First-principles data

We ran HSE06 (partly with r²SCAN force constants) + T-matrix and Boltzmann transport on Mg_C in 3C-silicon carbide (charge state +1, 1 unpaired electron, off-center Mg, resembling a vacancy-interstitial pair, phonon-carrier scattering neglected) (remark: the same calculation in r2SCAN missed its lab check on dopants that give free carriers; the defect's scattering is probably a little low; leaves out scattering by the defect's spin or reorientation; may not be converged in the phonon mesh; rough, as its electronic state depends on the k-points) and found that its lattice contribution to the thermal conductivity at 300 K with 1 × 10¹⁷ defects per cm³ is 536 W m-1 K-1, its lattice thermal conductivity at 300 K for a defect concentration of 1 × 10¹⁸ cm⁻³ is 497 W m-1 K-1, its lattice thermal conductivity κ_l (300 K, 1e19 defects/cm³) is 350 W m-1 K-1 and its lattice heat conductivity for 1 × 10²⁰ defects per cubic centimetre at 300 K is 157 W m-1 K-1.